Calculations on the (010) surface of orthorhombic Co₂LaY (Amm2, #38) (10.0 Å thick) with DFT (r2SCAN) yield a work function φ of 3.10 eV.

With EV93, we obtain for the (001) surface of monoclinic FePTe (P2₁/c, #14) (13.7 Å thick) a work function φ of 4.22 eV.

Calculations on the (100) surface of BaZn2AsSb (P4/nmm) (9.7 Å film) with r2SCAN+SOC yield a work function φ of 3.42 eV.

With r2SCAN+D3(BJ), we obtain for a two-dimensional structure of monoclinic Ni₂TaTe₃ (P2₁/m, #11) (2L) a work function φ of 4.64 eV.

With r2SCAN+SOC, we obtain for the (100) surface of tetragonal Ba₂Rh (P4₂/mnm, #136) (10.7 Å thick) a work function φ of 2.15 eV.

With TM, we obtain for the (001) surface of orthorhombic Rh₃W (Pmmn, #59) (14.2 Å thick) a work function φ of 5.00 eV.

Calculations on the (110) surface of cubic CoHfIrSc (F4̄3m, #216) (6.7 Å thick) with DFT (PBEsol) yield a work function φ of 4.15 eV.

With BEEF-vdW, we obtain for the (010) surface of orthorhombic AsNiSc₂ (Amm2, #38) (3.7 Å thick) a work function φ of 3.47 eV.

Calculations on a (110) thin film of HfScZn₂ (thickness ~9 Å, Zr replacing the outermost Hf atoms) with hybrid DFT (HSE06) yield a work function φ of 3.92 eV.

With SOGGA, we obtain for the (11-20) surface of BaCuZn2 (R-3m) (8.5 Å film) a work function φ of 2.78 eV.

With DFT (r2SCAN), we obtain for the (101) surface of tetragonal Cr₄NiV₅ (P4/mmm, #123) (8.5 Å thick) a work function φ of 3.71 eV.

With HISS, we obtain for the (100) surface of tetragonal N₃V₄ (I4/mmm, #139) (10.1 Å thick) a work function φ of 3.26 eV.

With HISS, we obtain for the (112̄0) surface of rhombohedral BaGa₂Ir (R3̄m, #166) (12.8 Å thick) a work function φ of 3.20 eV.

With optB88-vdW, we obtain for the (100) surface of monoclinic Cu₂Ga₇Sr₃ (C2/m, #12) (4.6 Å thick) a work function φ of 2.88 eV.

Calculations on the (001) surface of tetragonal C₂OTi₆ (P4₂/mnm, #136) (13.7 Å thick) with r2SCAN+D3(BJ)-ATM yield a work function φ of 3.18 eV.

With hybrid DFT (HSE06), we obtain for the (111) surface of cubic BMn₂Rh₆ (Fm3̄m, #225) (4.5 Å thick) (remark: doubtful) a work function φ of 4.71 eV.

Calculations on the (0001) surface of rhombohedral Al₃Mo₂V₂ (R3̄m, #166) (18.4 Å thick) with hybrid DFT (HSE06) yield a work function φ of 4.34 eV.

Calculations on the (100) surface of tetragonal GdGeSc (I4/mmm, #139) (4.2 Å thick) with HSE12s yield a work function φ of 3.10 eV.

With DFT (PBEsol), we obtain for the (101) surface of tetragonal Au₄Nb (I4/mmm, #139) (5.7 Å thick) a work function φ of 4.85 eV.

With hybrid DFT (HSE06), we obtain for the (10-11) surface of RuRh (P-3m1) (9.0 Å film) a work function φ of 4.63 eV.

With DFT (r2SCAN), we obtain for the (112̄0) surface of rhombohedral AuNiPd₂ (R3̄m, #166) (5.5 Å thick) a work function φ of 4.81 eV.

With MGGAC, we obtain for a (10-10) film of Mg3La3PdIn2 (about 13 Å thick (on the ordered crystal's own axes), with Sn for the outermost In) a work function φ of 3.02 eV.

Calculations on the (101) surface of CaLa4N4 (I4/m) (8.9 Å film) with DFT (PBEsol) yield a work function φ of 2.35 eV.

Calculations on the (100) surface of tetragonal Au₂Sn (I4/mmm, #139) (13.0 Å thick) with DFT (r2SCAN) yield a work function φ of 4.58 eV.

With DFT (PBEsol), we obtain for the (11-20) surface of Au3Ag3In2 (P3m1) (5.9 Å film) a work function φ of 4.43 eV.

Calculations on the (001) surface of monoclinic Ag₂Ba₃Sn₂ (C2/m, #12) (7.8 Å thick) with DFT (r2SCAN) yield a work function φ of 2.56 eV.

Calculations on the (110) surface of Sc4Rh5In (P4/mmm) (6.8 Å film) with DFT (r2SCAN) yield a work function φ of 4.20 eV.

With hybrid DFT (HSE06), we obtain for the (101̄0) surface of hexagonal CuSc₃Si₂Zn₃ (P6̄2m, #189) (5.5 Å thick) a work function φ of 3.53 eV.

With hybrid DFT (HSE06), we obtain for a (0001) film of Sc6Sn2O (about 10 Å thick (on the ordered crystal's own axes), with Ga for the outermost Sc) a work function φ of 3.82 eV.

With r2SCAN+SOC, we obtain for a (111) thin film of Al₃Dy (thickness ~7 Å, Sc replacing the outermost Dy atoms) a work function φ of 4.19 eV.

Calculations on the (100) surface of tetragonal Co₄Ni₅ (I4/mmm, #139) (7.4 Å thick) with SOGGA yield a work function φ of 4.49 eV.

With hybrid DFT (HSE06), we obtain for the (100) surface of monoclinic AlFe₂Pd₈ (C2/m, #12) (13.2 Å thick) a work function φ of 4.31 eV.